First-principles data

N12 predicts that the (11-20) surface of BaLaAu2Sn2 [P-3m1] (9.6 Å film) has a vacuum work function of 3.2 eV.
PET-MAD-S 1.6 (machine-learned potential) predicts that CaC2N2S2 [C2/c, #15] has a Hill-averaged shear modulus GH of 18.80 GPa, a Young's modulus (Voigt–Reuss–Hill average) of 47.28 GPa, a Poisson's ratio νH in the Hill approximation of 0.258, a polycrystalline longitudinal elastic wave velocity vl of 5.169 km/s, a shear sound speed (polycrystalline) of 2.954 km/s and a θD from elastic constants of 378.6 K.
hybrid DFT (HSE06) predicts that the (110) surface of MgMnF4 [C2/c, #15] (9.2-Å-thick slab) has a largest local magnetic moment (spin contribution) of 4.473 Bohr magnetons.
optB88-vdW gives a neutral arsenic vacancy (V_As) (site 2 of 4) in Ta3MoAs4P4 [Cm, #8] (36-atom supercell) a DOS near EF (about ±0.4 eV) of 0.249 states/eV per atom.